Q: What does SevenNet-l3i5 (machine-learned potential) give for a Hf2V2C3(001) slab (C2/m) (5.0 Å film)?
A: The E_surf is 2.15 J m-2.

Task: estimate the HSE06 result for a molybdenum substitutional on titanium (Mo(Ti)) (site 1 of 2) in Ti3C2O (C2/m) (1 in 18).
Answer: electronic DOS in a window of about ±0.4 eV centered on the Fermi energy 0.237 states/eV per atom

Q: What does PBEsol give for PbSn3TeSe3 (Amm2)?
A: The theoretical density is 6.839 g/cc, the average nearest-neighbour interatomic distance is 2.956 Å, the unit-cell edge length a is 4.291 Å, the b lattice parameter is 12.14 Å, the lattice parameter c is 8.646 Å and the mean Te–neighbor distance (6 nearest neighbors) is 3.115 Å.

Task: estimate the DD-r²SCANH result for CsKIn2F6 (R3).
Answer: theoretical E_gap 5.68 eV

Q: What does GW (G0W0@r²SCAN) give for dittmarite-type KH2CoPO5?
A: The theoretical max. energy gap near EF is 4.813 eV and the theoretical energy separation between the highest filled and lowest empty states is 4.813 eV.

Q: What does HISS give for a Zr5TaZn4(110) slab (P4/mmm) (4.7 Å film) (remark: doubtful)?
A: The electronic DOS in a window of about ±0.2 eV centered on the Fermi energy is 0.850 states/eV per atom.

Q: What does HSE12 give for the (100) surface of Pb2SeTe (Pmmn) (8.8 Å film)?
A: The VBM depth below vacuum is 4.98 eV.

Q: What does PET-OMAD-S (machine-learned potential) give for HfZr3Pd4Ge4 (Cm)?
A: The transverse sound velocity vt of the polycrystalline aggregate is 2.493 km/s and the Debye temperature from elastic constants is 321.6 K.

Q: What does LDA give for a neutral Sb vacancy (5-fold site) in Ti2ZnSb3 (P-4m2) (24-atom cell)?
A: The electronic DOS in a window of about ±0.4 eV centered on the Fermi energy is 0.745 states/eV per atom.

Task: estimate the PBEsol result for the (010) surface of Ag5Cu (Cm) (7.1 Å film).
Answer: work function Φ 4.30 eV

Task: estimate the optPBE-vdW result for Sr4Cu3NiGe2Si2 (Fmm2).
Answer: electronic DOS in a window of about ±0.4 eV centered on the Fermi energy 0.606 states/eV per atom

Task: estimate the PET-OMat-S (machine-learned potential) result for NbNi3 (R-3m) (remark: without LO-TO splitting).
Answer: highest phonon wavenumber at q = 0 (without LO–TO splitting) 263 cm-1

Q: What does PBEsol give for a BaLaAgS3(010) slab (P21/m) (4.2 Å film)?
A: The electron affinity (EA) is 2.01 eV.

Task: estimate the MACE-MPA-0+D3(BJ) (machine-learned potential) result for BaVF6 (R-3m) (remark: doubtful: the cell is unstable against strain in DFT).
Answer: Hill shear modulus 22.23 GPa, isotropic Young's modulus in the Voigt–Reuss–Hill (VRH) scheme 58.28 GPa, elastic stiffness constant C11 91.02 GPa, elastic stiffness constant C12 45.79 GPa, elastic stiffness constant C13 24.75 GPa and elastic stiffness constant C33 92.01 GPa

Q: What does PBEsol give for a Ba2PbF6(001) slab (Immm) (12.8 Å film)?
A: The E_surf is 0.46 J m-2.

Task: estimate the r²SCAN+rVV10 result for Sc5Pd4Zn (P4/mmm).
Answer: cell volume per atom 17.8 Å3/atom

Task: estimate the GAM result for a lead substitutional on indium (Pb(In)) (9-fold site) in AgIn5 (I4/mcm) (1 in 20).
Answer: electronic DOS in a window of about ±0.4 eV centered on the Fermi energy 0.417 states/eV per atom

Q: What does LDA give for an Y3Ag2Al(110) slab (P4/mmm) (10.1 Å film)?
A: The work function Φ is 3.63 eV.

Q: What does optB86b-vdW give for a (100)-oriented surface of scandium digermanide (ScGe2) (Cmcm) (7.7 Å film)?
A: The electronic DOS in a window of about ±0.2 eV centered on the Fermi energy is 0.590 states/eV per atom.

Q: What does r²SCAN give for a Mg2Zn3Al2(110) slab (C2/m) (11.1 Å film)?
A: The work function Φ is 3.64 eV.

Task: estimate the r²SCAN result for NaRuBi2O6 (P21/c) (remark: not the ground state).
Answer: maximum local spin moment 1.714 μ_B

Q: What does r²SCAN give for a neutral antimony vacancy (V(Sb)) in nickel diantimonide (NiSb2) (Pa-3) (24-atom cell, Ni-rich)?
A: The defect formation enthalpy ΔHf is 1.83 eV.

Task: estimate the r²SCAN result for a neutral tin vacancy (V(Sn)) in Sr3RhIn3Sn2 (P31m) (27-atom cell) (remark: doubtful: the average over energy may be far from the value at the Fermi level itself, and can even change the other way).
Answer: electronic DOS in a window of about ±0.4 eV centered on the Fermi energy 0.513 states/eV per atom

Q: What does MS-PBEl give for Al2PAs (R-3m)?
A: The electronic DOS in a window of about ±0.4 eV centered on the Fermi energy is 0.288 states/eV per atom.